Calculated properties

compound, symmetry, method, magnetization M [Bohr magnetons per atom]
HfCsAsSe, P2_1/m, r2SCAN, 0.0
Hf5RbN6, P-6m2, r2SCAN, 0.0